Compound  System  Theory  Remark  Quadrupole coupling C_Q of ⁶⁷Zn [MHz]
a-InGaZnO4 (low density, 5.24 g/cc)  Zn atom (bonded to 4 O; 3.41 Å from the defect) at an O vacancy (charge +2; the missing O was bonded to 1 In, 1 Ga and 1 Zn; nearest metals In at 1.8 Å, Zn at 2.1 Å, Ga at 2.5 Å, Zn at 2.8 Å and Zn at 3.1 Å)  HSE06 on r²SCAN geometries  such values missed their lab check; a learned potential made the glass; includes a lasting rearrangement of the glass  41.2